Simulation summary

| Formula | Space group | Case | Method | Remark | Result | expt. |
|---|---|---|---|---|---|---|
| CsCNS | Pnma | - | PBEsol | - | frequency of the lowest Γ-point optical mode (negative values denote imaginary frequencies) 28.82 cm^-1; average high-frequency dielectric constant 2.927; zero-frequency electronic refractive index (directional average) 1.711 | - |
| Sb2GaAs3 | I-4m2 | - | MACE-MPA-0 (machine-learned potential) | - | frequency of the lowest Γ-point optical mode (negative values denote imaginary frequencies) -34.20 cm^-1 | - |
| TiSiC2 | P6_3mc | -1.5% strain applied along the [0001] axis | PBE | - | frequency of the lowest Γ-point optical mode (negative values denote imaginary frequencies) 86.00 cm^-1; average high-frequency dielectric constant 12.62; zero-frequency electronic refractive index (directional average) 3.552 | - |
| YScGaN3 | P3m1 | - | SevenNet-l3i5 (machine-learned potential) | - | frequency of the lowest Γ-point optical mode (negative values denote imaginary frequencies) 92.19 cm^-1 | - |
| pyrargyrite (Ag3SbS3) | - | pressurized to 1.5 GPa | PBE | - | frequency of the lowest Γ-point optical mode (negative values denote imaginary frequencies) 17.78 cm^-1 | - |
| TiMoN2 | P-6m2 | - | r2SCAN | - | frequency of the lowest Γ-point optical mode (negative values denote imaginary frequencies) 239.2 cm^-1 | - |
| SrZnAsF | P4/nmm | constrained to the SrZnPF lattice | PBEsol | - | frequency of the lowest Γ-point optical mode (negative values denote imaginary frequencies) 84.49 cm^-1 | - |
| KCuH3 | I4/mcm | +2.4% strain applied along the [110] axis | PET-OMat-S+D3(BJ) (machine-learned potential) | - | frequency of the lowest Γ-point optical mode (negative values denote imaginary frequencies) 96.43 cm^-1 | - |
| Hg5Se2Te3 | I-4m2 | - | r2SCAN | - | frequency of the lowest Γ-point optical mode (negative values denote imaginary frequencies) 12.88 cm^-1 | - |
| B8 AlP | - | - | GFN1-xTB (tight binding) | - | frequency of the lowest Γ-point optical mode (negative values denote imaginary frequencies) 148.7 cm^-1 | - |
| Ti4GeC3 | P-43m | - | MACE-MPA-0 (machine-learned potential) | - | frequency of the lowest Γ-point optical mode (negative values denote imaginary frequencies) 97.80 cm^-1 | - |
| GaAlAs2 | P-4m2 | - | PBEsol | - | frequency of the lowest Γ-point optical mode (negative values denote imaginary frequencies) 71.00 cm^-1 | - |
| Na3NbSe4 | I-43m | - | PBE | - | frequency of the lowest Γ-point optical mode (negative values denote imaginary frequencies) 59.07 cm^-1; ne − no 0.000 | - |
| WMoO6 | P4mm | pressurized to 3 GPa | SevenNet-0 (machine-learned potential) | - | frequency of the lowest Γ-point optical mode (negative values denote imaginary frequencies) -77.57 cm^-1 | - |
| GeSi4C7 | P-6 | - | PET-MAD-S 1.6+D3(BJ) (machine-learned potential) | doubtful: it relaxed to a cell whose proportions differ from the given one's by over 8% | frequency of the lowest Γ-point optical mode (negative values denote imaginary frequencies) -29.77 cm^-1 | - |
| HfSSe | P-3m1 | at 8 GPa | PET-OMat-S+D3(BJ) (machine-learned potential) | - | frequency of the lowest Γ-point optical mode (negative values denote imaginary frequencies) 44.33 cm^-1 | - |
| LiAgClBr | P4/mmm | biaxial ε∥ = -2.4%, (100) plane | MACE-MPA-0 (machine-learned potential) | - | frequency of the lowest Γ-point optical mode (negative values denote imaginary frequencies) -127.1 cm^-1 | - |
| CsNaTa2O6 | P4/mmm | - | SevenNet-l3i5+D3(BJ) (machine-learned potential) | - | frequency of the lowest Γ-point optical mode (negative values denote imaginary frequencies) -107.6 cm^-1 | - |
| InSbI6 | R3 | - | PET-MAD-S 1.6+D3(BJ) (machine-learned potential) | - | frequency of the lowest Γ-point optical mode (negative values denote imaginary frequencies) 43.15 cm^-1 | - |
| InAlSb2 | P-4m2 | -1.5% biaxial strain in the (001) plane | PBE | - | frequency of the lowest Γ-point optical mode (negative values denote imaginary frequencies) 59.38 cm^-1 | - |
| SrCeCuO4 | I4mm | - | SevenNet-l3i5 (machine-learned potential) | - | frequency of the lowest Γ-point optical mode (negative values denote imaginary frequencies) -120.4 cm^-1 | - |
| Cu3Au-type PdCu3 | - | biaxial ε∥ = -1%, (111) plane | PBEsol | - | frequency of the lowest Γ-point optical mode (negative values denote imaginary frequencies) 153.7 cm^-1 | - |
| wurtzite GaP | - | -0.5% strain applied along the [11-20] axis | PBEsol | - | frequency of the lowest Γ-point optical mode (negative values denote imaginary frequencies) 73.29 cm^-1; average high-frequency dielectric constant 10.35; zero-frequency electronic refractive index (directional average) 3.218 | unstrained GaP (zincblende, F-43m): electronic permittivity = 9.11 (300 K, derived from refractive index data), refractive index = 3.36 (300 K) |
| PbSnCO | P3m1 | - | rev-vdW-DF2 | - | frequency of the lowest Γ-point optical mode (negative values denote imaginary frequencies) 43.28 cm^-1 | - |